First-principles data

With DFT-r2SCAN, we obtain for MgMo3SeS3 (P1, no. 1) a net spin moment of 0.00 μB per atom.
With DFT-HSE06, we obtain for Cu2GeS3 (C222_1, no. 20) a net spin moment of 0.00 μB per atom.
With DFT-r2SCAN, we obtain for SnTaSeS (P3m1, no. 156) a mass per unit volume of 7.64 g/cm^3, a signed distance to the hull of all other phases (positive above) of 21 meV atom⁻¹, a crystal binding energy relative to isolated atoms of 4.98 eV per atom and a D(E_F) of 0.26 per eV per atom.
With DFT-r2SCAN, we obtain for NaBiTi2O6 (Pc, no. 7) an enthalpy of formation of -2.65 eV per atom.
Calculations on CsAlO2 (Fd-3m, no. 227) with DFT-r2SCAN yield a mass per unit volume of 4.75 g/cm^3, a signed distance to the hull of all other phases (positive above) of -162 meV atom⁻¹ and a crystal binding energy relative to isolated atoms of 5.26 eV per atom.
Calculations on BaB3O5(OH) (P21) with DFT-r2SCAN yield a low-frequency dielectric constant of 7.1.
With r2SCAN+rVV10, we obtain for In3AsSe3 (P3m1, no. 156) a mass per unit volume of 5.62 g/cm^3 and a crystal binding energy relative to isolated atoms of 3.29 eV per atom.
Calculations on RbLiTiO3 (Cmcm, no. 63) with DFT-r2SCAN yield a hole effective mass in the heaviest direction of 5.98 m₀, an energy separation to the next band at the valence band maximum of 0.14 eV, a minimum interband spacing to the next-higher band over near-edge electron states of 0.79 eV and a minimum energy spacing between the highest and second-highest valence bands near the band edge of 0.00 eV.